Simulation summary

| Formula | Space group | System | Method | Remark | Result |
|---|---|---|---|---|---|
| bare (11-20) face of AlN | - | neutral Sb atom on N's site, 1.07 nm² supercell | r²SCAN+rVV10 | charges from the smooth valence density | Bader charge of the Sb atom (in the fifth atomic layer) -2.08 e |
| Ga7AlAs8 | F-43m | Sb on Al's site, an ordered alloy | r²SCAN | - | Bader charge on Sb for defect charge state q = +2 0.58 e; Bader charge on Sb for defect charge state q = +1 0.58 e; Bader charge on Sb for defect charge state q = 0 0.58 e |